Calculated properties

With rVV10, we obtain for VMoSSe3 (No. 156) (using the NbMoSSe3 cell parameters) a magnetic moment per atom of 0.16 μ_B/atom.